Simulation summary

crystal & symmetry & theory & result \\
\hline
GdYSc$_{2}$O$_{6}$ & Pmn2$_{1}$, orthorhombic & DFT-PBEsol & average distance between Y and its 8 nearest neighbours 2.470 Å \\
Zn2SbPI2 & Pm & PBE0 & strong optical absorption onset E$_{onset}$ at 10 μm⁻¹ 3.098 eV; spectral reflectance at 589 nm 21.32 %; real refractive index (589 nm) 2.712; 589 nm extinction coefficient 0.096; real refractive index (193 nm) 2.073; 193 nm extinction coefficient 2.202 \\